## baddeleyite-type HfO2, Nb_Hf–Lu_Hf center, charge +1, spin 1/2, about C1 symmetry, nucleus: Hf with 7 O at 2.06 to 2.18 Å, 2.16 Å from the atom with the most spin
DD-PBE0 on HSE06 geometries results
net spin on the atom (in its Voronoi cell): -0.013 electrons